Cs1 O18 P5 Ta2 [P-1, triclinic]
functional: r2SCAN shifted to the HSE06 gap
energy at which direct absorption first reaches 1 per micrometre: 5.08 eV
theoretical onset energy in excess of the band gap E<sub>g</sub>: 0.45 eV
energy at which direct absorption first reaches 10 per micrometre: 5.39 eV
α<sub>direct</sub> at λ = 589 nm: 0.00 per μm
ideal solar cell efficiency for a 0.5 μm thick absorber with direct absorption only: 0.0 %

Cs3BeF5 [I4/mcm]
functional: r2SCAN shifted to the HSE06 gap
energy at which direct absorption first reaches 1 per micrometre: 8.78 eV
theoretical onset energy in excess of the band gap E<sub>g</sub>: 0.75 eV
energy at which direct absorption first reaches 10 per micrometre: 9.46 eV
α<sub>direct</sub> at λ = 589 nm: 0.00 per μm
ideal solar cell efficiency for a 0.5 μm thick absorber with direct absorption only: 0.0 %

Dy2 O4 Sr1 [Pnma, orthorhombic]
functional: r2SCAN shifted to the HSE06 gap
remark: 4f levels left out
energy at which direct absorption first reaches 1 per micrometre: 5.87 eV
theoretical onset energy in excess of the band gap E<sub>g</sub>: 0.65 eV
energy at which direct absorption first reaches 10 per micrometre: 6.33 eV
α<sub>direct</sub> at λ = 589 nm: 0.00 per μm
ideal solar cell efficiency for a 0.5 μm thick absorber with direct absorption only: 0.0 %

RbSrMgBr5 [C2/c]
functional: r2SCAN+rVV10 shifted to the HSE06 gap
energy at which direct absorption first reaches 1 per micrometre: 5.61 eV
theoretical onset energy in excess of the band gap E<sub>g</sub>: 0.12 eV
energy at which direct absorption first reaches 10 per micrometre: 6.48 eV
α<sub>direct</sub> at λ = 589 nm: 0.00 per μm
ideal solar cell efficiency for a 0.5 μm thick absorber with direct absorption only: 0.0 %

Ba1 F6 Mn1 Na2 [R3, rhombohedral]
functional: r2SCAN+U shifted to the HSE06 gap
energy at which direct absorption first reaches 1 per micrometre: 6.54 eV
theoretical onset energy in excess of the band gap E<sub>g</sub>: 1.36 eV
energy at which direct absorption first reaches 10 per micrometre: 8.69 eV
α<sub>direct</sub> at λ = 589 nm: 0.00 per μm
ideal solar cell efficiency for a 0.5 μm thick absorber with direct absorption only: 0.0 %

rhabdophane-type lanthanum phosphate
functional: r2SCAN shifted to the HSE06 gap
energy at which direct absorption first reaches 1 per micrometre: 7.07 eV
theoretical onset energy in excess of the band gap E<sub>g</sub>: 0.03 eV
energy at which direct absorption first reaches 10 per micrometre: 7.20 eV
α<sub>direct</sub> at λ = 589 nm: 0.00 per μm
ideal solar cell efficiency for a 0.5 μm thick absorber with direct absorption only: 0.0 %

orthorhombic tellurium hexafluoride
functional: r2SCAN+rVV10 shifted to the HSE06 gap
energy at which direct absorption first reaches 1 per micrometre: 7.56 eV
theoretical onset energy in excess of the band gap E<sub>g</sub>: 0.40 eV
energy at which direct absorption first reaches 10 per micrometre: 7.81 eV
α<sub>direct</sub> at λ = 589 nm: 0.00 per μm
ideal solar cell efficiency for a 0.5 μm thick absorber with direct absorption only: 0.0 %

Co1 Ge2 Mg1 O6 [P2<sub>1</sub>/c, monoclinic]
functional: r2SCAN+U shifted to the HSE06 gap
energy at which direct absorption first reaches 1 per micrometre: 4.21 eV
theoretical onset energy in excess of the band gap E<sub>g</sub>: 0.89 eV
energy at which direct absorption first reaches 10 per micrometre: 5.29 eV
α<sub>direct</sub> at λ = 589 nm: 0.00 per μm
ideal solar cell efficiency for a 0.5 μm thick absorber with direct absorption only: 0.2 %